DFT results

1. NiSi (Pnma), random substitution of nickel by vanadium, 3.1 per 100 lattice sites, or 6% of the Ni sites, begun with parallel moments, atoms at rest, averaged over directions: PBEsol + Kubo-Greenwood residual resistivity of one spin channel alone (spin parallel to the starting moments) 190 μΩ cm, residual resistivity of one spin channel alone (spin antiparallel to the starting moments) 190 μΩ cm
2. NiAl (Pm-3m), randomly placed Ta atoms on Al sites, 2.8 per 100 lattice sites, or 6% of the Al sites, begun with parallel moments, atoms at rest, averaged over directions: LDA + Kubo-Greenwood on PBEsol geometries residual resistivity of one spin channel alone (spin parallel to the starting moments) 63 μΩ cm, residual resistivity of one spin channel alone (spin antiparallel to the starting moments) 63 μΩ cm
3. Al3Ti (I4/mmm), titanium atoms randomly occupying aluminum lattice sites, D022 structure, 6.2 per 100 lattice sites, or 8% of the Al sites, begun with parallel moments, atoms at rest, averaged over directions: r2SCAN + Kubo-Greenwood on PBEsol geometries (remark: this functional tends to overestimate metals' moments; relaxed without spin) residual resistivity of one spin channel alone (spin parallel to the starting moments) 280 μΩ cm, residual resistivity of one spin channel alone (spin antiparallel to the starting moments) 260 μΩ cm
4. CoAl (Pm-3m), antisite mixing between the sublattices, long-range order parameter 0.00, where 1 is ordered and 0 random, begun with parallel moments, atoms at rest, averaged over directions: r2SCAN + Kubo-Greenwood on PBEsol geometries (remark: not checked against measurements; the lattice partly rebuilt itself on relaxing; a cell changed shape, which a film might not allow; this functional tends to overestimate metals' moments) residual resistivity of one spin channel alone (spin parallel to the starting moments) 170 μΩ cm, residual resistivity of one spin channel alone (spin antiparallel to the starting moments) 620 μΩ cm